We ran ωB97M-V/C-PCM//B3LYP-D4 on Al–P bond cleavage in Al(OH)₂(H₂O)-PH₂ (a cluster model of AlP) by HBr in aqueous solution (3 further explicit waters, etchant at 1 mol/L, its parts already together, a path on which the metal first binds the new group) (remark: this method missed its lab check; the change with temperature is unreliable; the metal has fewer neighbors than in many solids, so may react far more easily than its film; the metal may hold too few waters; ωB97M-V's barriers on metals are below measured ones) and found that its log10(k_Eyring/s⁻¹) per bond at 80 °C with 1 mol/L pre-associated etchant is 7.2.

When aqueous H₂O₂ oxidation, with HF participating, of the Ge–Si bond in a cluster mimicking SiGe (GeH(SiH₃)(OH)-SiH₃) (3 further explicit waters, etchant at 1 mol/L, its parts already together, multistep oxidation) is calculated with LC-ωPBE-D3(BJ)/SMD//B3LYP-D4 (remark: this method missed its lab check; the change with temperature is unreliable; ωB97M-V's barriers for Ge and SiGe are far above those from measured etch rates), the log10(k_Eyring/s⁻¹) per bond at 80 °C with 1 mol/L pre-associated etchant is -6.0.

We ran LC-ωPBE-D3(BJ)/SMD//B3LYP-D4 on aqueous-phase oxidation by peroxyacetic acid of the Si-Si bond in silicon modeled as a Si(OH)₃-SiH₂OH cluster (3 further explicit waters, etchant at 1 mol/L, multistep oxidation) (remark: this method missed its lab check; the change with temperature is unreliable; a lower path may exist) and found that its log10 k (Eyring, per bond, k in s⁻¹, 80 °C, 1 M etchant) is -1.4.

When the H₃PO₄-promoted aqueous hydrolysis of Si(OH)₃-H at the Si-H bond (3 further explicit waters, etchant at 1 mol/L, associative path) is calculated with PBE0-D3(BJ)/SMD//B3LYP-D4 (remark: this method missed its lab check; the change with temperature is unreliable), the log10 k (Eyring, per bond, k in s⁻¹, 80 °C, 1 M etchant) is -2.5 and the log10 k (Eyring, per bond, k in s⁻¹, 160 °C, 1 M etchant) is -1.5.

When the aqueous cleavage of the Si-Ge bond of SiH3-GeH3 (a cluster model of SiGe) by NH2O⁻ (3 further explicit waters, etchant at 1 mol/L, associative path) is calculated with DLPNO-CCSD(T)/CBS//B3LYP-D4 plus ωB97M-V/SMD solvation (remark: this method missed its lab check; the change with temperature is unreliable; ωB97M-V's barriers for Ge and SiGe are far above those from measured etch rates), the log10 k (Eyring, per bond, k in s⁻¹, 80 °C, 1 M etchant) is 4.4.

We ran LC-ωPBE-D3(BJ)/SMD//B3LYP-D4 on the cleavage of the Si–O bond in the Sn silicate model cluster Si(OH)₃-OSn(OH)₃ by aqueous OH⁻ (3 further explicit waters, etchant at 1 mol/L, associative path) (remark: this method missed its lab check; the change with temperature is unreliable; the metal has fewer neighbors than in many solids, so may react far more easily than its film; the metal may hold too few waters; forms with a further bridge, which can be much lower, were left out) and found that its log10 k (Eyring, per bond, k in s⁻¹, 80 °C, 1 M etchant) is 2.1.

We ran r²SCAN-D4/SMD//B3LYP-D4 on Y–O bond scission in Y(OH)₂(H₂O)-OY(OH)₂(H₂O), a molecular model of Y₂O₃, via acidic hydrolysis with H₃O⁺ in water (3 further explicit waters, etchant at 1 mol/L, hydrolysis) (remark: this method missed its lab check; the change with temperature is unreliable; the metal has fewer neighbors than in many solids, so may react far more easily than its film; the metal may hold too few waters; ωB97M-V's barriers on metals are below measured ones; forms with a further bridge, which can be much lower, were left out) and found that its log10 k (Eyring, per bond, k in s⁻¹, 80 °C, 1 M etchant) is 7.5 and its log10 k (Eyring, per bond, k in s⁻¹, 160 °C, 1 M etchant) is 8.2.

We ran LC-ωPBE-D3(BJ)/SMD//B3LYP-D4 on the aqueous cleavage of the Si-N bond of Si(SiH3)(NH2)2-NHSiH3 (a cluster model of silicon-rich nitride) by water (helped by H3PO4) (3 further explicit waters, etchant at 1 mol/L, associative path) (remark: this method missed its lab check; the change with temperature is unreliable; probably overstates the barrier, as another protonated group would leave first; another of the molecules may react from a side branch more easily; ωB97M-V's Si-N barriers are far below those from measured etch rates) and found that its log10 k (Eyring, per bond, k in s⁻¹, 80 °C, 1 M etchant) is 6.7 and its log10 k (Eyring, per bond, k in s⁻¹, 160 °C, 1 M etchant) is 6.9.